First-principles data

With HSE06, we obtain for Hf on Zr's site next to Ta on Zr's site in monoclinic ZrO2 [P21/c] (charge 0, spin 1/2, about C1 symmetry, nucleus: O with 1 Ta at 2.15 Å and 3 Zr at 2.18 to 2.29 Å, 2.15 Å from the atom with the most spin) a Fermi contact hyperfine coupling a_iso of ¹⁷O of 1.61 MHz, an anisotropic ¹⁷O hyperfine coupling constant b (A∥ = a + 2b) of -4.16 MHz, a CQ(¹⁷O) of -1.19 MHz, an EFG asymmetry parameter η of 0.34, a Voronoi atomic spin population ρ of 0.043 electrons and a spin-up minus spin-down p occupation in the atom's PAW sphere of 0.009 electrons.

With DD-PBE0 on HSE06 geometries, we obtain for the C_O-Si_Hf complex in o-hafnium(IV) oxide [#29] (charge -1, spin 1/2, on the O site with 4 Hf at a mean 2.18 Å, about C1 symmetry, nucleus: O with 3 Hf at 2.03 to 2.10 Å, 2.48 Å from the atom with the most spin) (remark: this charge is never the stable one; the electron may be partly the host's own) a Fermi contact hyperfine coupling a_iso of ¹⁷O of -41.7 MHz, an anisotropic ¹⁷O hyperfine coupling constant b (A∥ = a + 2b) of -10.3 MHz, a CQ(¹⁷O) of -0.79 MHz and a Voronoi atomic spin population ρ of 0.068 electrons.

With HSE06, we obtain for the Ga_Al-Hf_Al complex in alpha-aluminum(III) oxide (charge 0, spin 1/2, about C3 symmetry, nucleus: O with 2 Al at 1.80 Å and 1 Hf at 2.04 Å, 2.42 Å from the atom with the most spin, mean of 3 alike) (remark: this charge is never the stable one) a Fermi contact hyperfine coupling a_iso of ¹⁷O of -56.0 MHz, an anisotropic ¹⁷O hyperfine coupling constant b (A∥ = a + 2b) of -14.9 MHz, a CQ(¹⁷O) of -2.97 MHz, an EFG asymmetry parameter η of 0.49, a Voronoi atomic spin population ρ of 0.102 electrons and an atomic s spin population ρs (PAW sphere) of 0.006 electrons.

With r2SCAN on HSE06 geometries, we obtain for the Al_Y-H_i complex in cubic yttrium sesquioxide [#206] (charge 0, spin 1/2, on the Y site with 6 O at a mean 2.28 Å, about C1 symmetry, nucleus: O with 4 Y at 2.24 to 2.30 Å and 1 H at 2.45 Å, 2.45 Å from the atom with the most spin) (remark: this charge is never the stable one; in a test radical the isotropic part was over 25% off the all-electron value) a Fermi contact hyperfine coupling a_iso of ¹⁷O of -10.2 MHz and an anisotropic ¹⁷O hyperfine coupling constant b (A∥ = a + 2b) of -5.64 MHz.

With HSE06, we obtain for Zn on Ga's site next to Zn on Ga's site in beta-Ga2O3 [C2/m] (charge -1, spin 1/2, on the Ga site with 4 O at a mean 1.84 Å and the Ga site with 4 O at a mean 1.84 Å, about Cs symmetry, nucleus: O with 3 Ga at 1.85 to 1.99 Å, 2.55 Å from the atom with the most spin) a Fermi contact hyperfine coupling a_iso of ¹⁷O of -25.0 MHz, an anisotropic ¹⁷O hyperfine coupling constant b (A∥ = a + 2b) of -16.8 MHz, a CQ(¹⁷O) of 4.23 MHz, an EFG asymmetry parameter η of 0.04, a Voronoi atomic spin population ρ of 0.094 electrons and an atomic s spin population ρs (PAW sphere) of 0.004 electrons.

Calculations on the S_O-F_i complex in α-quartz silicon(IV) oxide (charge 0, spin 1/2, about C1 symmetry, nucleus: O with 2 Si at 1.61 to 1.62 Å, 3.19 Å from the atom with the most spin) with PBEsol on HSE06 geometries yield a Fermi contact hyperfine coupling a_iso of ¹⁷O of -5.60 MHz, an anisotropic ¹⁷O hyperfine coupling constant b (A∥ = a + 2b) of -1.79 MHz, a CQ(¹⁷O) of -5.17 MHz and a Voronoi atomic spin population ρ of 0.015 electrons.